DFT results

Q: What does r2SCAN+rVV10 give for Ba2PtGe2Si (Pmm2)?
A: The calculated energy band gap is 0.00 eV.

Task: estimate the DD-RSH-CAM with spin-orbit coupling result for Rb4Sr2ZrNbO7N (Pc).
Answer: calculated energy band gap 5.57 eV

Task: estimate the HSEsol result for Na3Y7Ge2S8 (P1).
Answer: calculated energy band gap 0.63 eV

Task: estimate the GW (G0W0@r2SCAN) result for BeZnAl2As2Te2 (P-42_1m) (start: r²SCAN).
Answer: calculated energy band gap 2.75 eV